Computed values

Crystal	Space group	Case	Method	Remark	Result	measured
CoCu$_{3}$Al$_{4}$ intermetallic	P4/mmm	-	LDA	doubtful: it includes the strain energy of another functional's geometry	formation energy -0.3 eV per atom	-
LiPt$_{4}$PdSb (lithium platinum palladium antimonide)	P4/mmm	-	PBEsol	-	volume 16 Å³ per atom	-
Ga$_{2}$AsSb	P3m1	on the lattice of Ga2PSb	PBEsol	-	mean distance to the nearest neighbour 2.467 Å; mean distance from the As site to its 4 nearest neighbours 2.453 Å	-
MgSnSeTe	P6$_{3}$mc	on the lattice of CdSnSeTe	HSE06	-	computed band gap 1.4 eV	-
CaMgPF	P4/nmm	-	r²SCAN+rVV10	-	elastic constant C33 93.62 GPa; elastic constant C44 23.75 GPa; Poisson's ratio (Hill average) 0.277; longitudinal speed of sound in a polycrystal 6.337 km/s; transverse speed of sound in a polycrystal 3.520 km/s; elastic Debye temperature 447.8 K	-
MgLi$_{2}$SiS$_{4}$	Ama2	-	PBEsol	-	energy relative to the I-42m order 186.5 meV/atom	-
Nb$_{4}$SiC$_{5}$	R3m	-	r²SCAN+rVV10	-	density 6.052 g/cm³; mean distance to the nearest neighbour 1.954 Å; lattice constant a 3.090 Å; lattice constant c 45.78 Å; mean distance from the Nb site to its first shell of neighbours 2.142 Å	-
C$_{4}$H$_{5}$BrN$_{2}$O	P-1	-	HSE06+D3	-	longest distance from C to its first shell of neighbours 1.472 Å	-
TiNb$_{6}$In intermetallic	Amm2	at 6 GPa	OFR2	-	density of states within about 0.2 eV of the Fermi level 0.926 states/eV per atom	-
Pd$_{2}$Bi intermetallic	Cmc2$_{1}$	-	r2SCAN	-	volume 19 Å³ per atom	-
GeGa2Te4	R-3m	-	rev-vdW-DF2	-	volume 27 Å³ per atom	-
RuNi$_{7}$Si$_{8}$ (ruthenium nickel silicide)	Cm	-	r2SCAN	-	density of states within about 0.4 eV of the Fermi level 0.267 states/eV per atom	-
Sr2Rh4NiP3	P-4m2	-	MACE-MPA-0 (machine-learned potential)	-	elastic constant C44 44.31 GPa; Poisson's ratio (Hill average) 0.360; longitudinal speed of sound in a polycrystal 5.046 km/s; transverse speed of sound in a polycrystal 2.361 km/s; elastic Debye temperature 307.4 K	-
FeNiF$_{6}$ (iron nickel fluoride)	R-3	-	MVS	doubtful: the cells may be in different spin or electronic states, so their differences needn't come from the stated change	net magnetic moment 0.8 μB per atom	-
Ta2Re4Mo	C2/m	-	r²SCAN-L	-	density of states within about 0.2 eV of the Fermi level 0.727 states/eV per atom	-
BaCa3S4	Cmmm	Imma order	r2SCAN	-	energy relative to the Cmmm order -0.005 meV/atom	-
FePt$_{3}$Ni$_{2}$ intermetallic	P1	P1 order	SevenNet-l3i5 (machine-learned potential)	-	formation energy -0.1 eV per atom	-
PbNiC$_{2}$O$_{6}$	R-3m	at 7.5 GPa	HSE06	doubtful	hole mass (harmonic mean over directions) 1.526 m_e	-
CdScPS	R3m	-	HSE06	-	elastic constant C33 99.36 GPa; elastic constant C44 12.22 GPa; Poisson's ratio (Hill average) 0.390; longitudinal speed of sound in a polycrystal 4.810 km/s; transverse speed of sound in a polycrystal 2.042 km/s; elastic Debye temperature 232.8 K	-
RbNaTa$_{2}$O$_{6}$ (rubidium sodium tantalum oxide)	Amm2	on the lattice of KNaTa2O6	PBEsol	-	mean electron effective mass 0.39 electron masses	-
LaLuV$_{2}$O$_{8}$ (lanthanum lutetium vanadium oxide)	I-4m2	-1.6% biaxial strain in the (100) plane	r2SCAN	-	energy relative to the unstrained cell 8.080 meV/atom; mean in-plane stress, positive in tension -5.525 GPa	-
C$_{5}$H$_{11}$NO$_{5}$	Cc	at 6 GPa	HSE06+D3	-	computed band gap 6.7 eV	-
C$_{4}$H$_{7}$BrClNS$_{2}$	Cc	at 1 GPa	GLLB-SC	-	computed smallest direct gap 4.132 eV	-
In3B2As2Sb3	R3m	-	LDA	-	density of states within about 0.2 eV of the Fermi level 0.220 states/eV per atom	-
FeSbSe	P21/c	-	PBEsol	-	hole mass (harmonic mean over directions) 0.772 m_e	-
NaLaTi2O6	P4/mmm	at 10 GPa	mBJ	-	computed smallest direct gap 3.395 eV	-
RbMgCuTe$_{2}$ (rubidium magnesium copper telluride)	I-4m2	+2% uniaxial strain along [110]	OFR2	-	mean electron effective mass 0.19 electron masses	-
BaPd$_{2}$P$_{2}$ (barium palladium phosphide)	C2/m	at 3 GPa	PBEsol	-	volume 18 Å³ per atom	-
Gd$_{4}$PtHg$_{2}$Ga intermetallic	Pmmm	-0.75% uniaxial strain along [010]	PBEsol	without LO-TO splitting	highest zone-center phonon frequency 148 cm⁻¹	-
MgLi$_{3}$ intermetallic	Pm-3m	-	PBEsol	-	volume 20 Å³ per atom	-
cinnabar-type mercury oxide	-	+2% uniaxial strain along [11-20]	HSE06+D3	-	density 10.31 g/cm³; mean transverse strain -0.467 %	unstrained HgO (trigonal, P3121): density 11.14 g/cm³
MgSnAs$_{2}$O$_{8}$	C2/m	-	DD-PBE0	-	computed band gap 4.9 eV	-